DFT results

MgKRbH4 (space group I4mm, #107) was studied in DFT-r2SCAN, where its volume per atom equals 16.5 Å³ per atom.
Au2Br3Cl (space group Pm, #6) (under 2 GPa pressure) was studied in r2SCAN+D3(BJ), where its volume per atom equals 25.4 Å³ per atom.
Within DFT-PBEsol, Ga2Mg6CaSr3 (space group R3m, #160) is found to have a volume per atom of 27.1 Å³ per atom.
Within DFT-r2SCAN, Al3GaN2As2 (space group Cm, #8) is found to have a volume per atom of 15.7 Å³ per atom.
Within DFT-HSE06, W2SrBaO8 (space group I-4m2, #119) is found to have a volume per atom of 18.3 Å³ per atom.
Ga5PdLa (space group P4/mmm, #123) was studied in WC, where its volume per atom equals 19.4 Å³ per atom.
Within DFT-PBEsol, Sr4NiAu (space group P4/mmm) is found to have a volume per atom of 33.6 Å³ per atom.
Within DFT-PBEsol, LaHf2Hg3In6 (space group C2/m) is found to have a volume per atom of 22.4 Å³ per atom.